compound	symmetry	system	functional	remark	electron affinity χ [eV]	measured
alpha-SnO	P4/nmm	sheet, 4 layers	GGA-PBE	-	3.93	SnO (P4/nmm): electron affinity 3.8 eV (printed film about 4 nm thick, UPS)
GaS	-	neutral S vacancy in a sheet, 36-atom cell	HSE06@PBE	doubtful	4.58	-
(0001)-oriented corundum-type In2O3 surface	-	film thickness 14.6 Å	GGA-PBEsol	-	5.17	In2O3 (Ia-3): electron affinity 4.45 eV
GeSiO4	C2221	(110) surface, 15.0 Å film	vdW-DF-cx	-	3.94	-
CsI	-	thin film exposing the (110) face, about 11 Å thick, with rubidium in place of the outermost cesium	AM05	-	1.24	-
(11-20)-oriented CaF2HfO2 surface	R3m	film thickness 3.7 Å	HSE06@PBE	-	1.37	-
Pb3S2Se	Immm	(001) surface, 12.7 Å film	HSE06 hybrid DFT	-	3.32	-
(11-20)-oriented Al2As5Ga2In surface	R3m	film thickness 6.1 Å	DFT-LDA	-	5.12	-
Si2AsP	-	sheet	PBE+D3(BJ)	doubtful	3.85	-
(11-20)-oriented AlAs3GaIn surface	P3m1	film thickness 6.2 Å	PBE+D3(BJ)	-	4.68	-
(11-20)-oriented PbSSeSn surface	R3m	film thickness 8.5 Å	HSE03	-	3.42	-
(10-10)-oriented C2SiTi surface	P6_3mc	film thickness 11.1 Å	GGA-PBE	-	2.96	-